Computed values

α-cristobalite SiO2(101) with 4.9 single silanols per nm², band of the Si-O stretch of OH bonded to Si (mixed with the bend of OH bonded to Si; motion of the slab's own bonds; the lower in wavenumber of 2 such; one mode per cell) at the reacting site after the step O-H* + Hf(MeCp)2Me(OMe) → O-Hf(MeCp)2Me* + MeOH, 1.6 nm² cell / r²SCAN+rVV10 (remark: not checked against measurements; the product may have lower forms) / out-of-plane IR intensity per cell 65 km/mol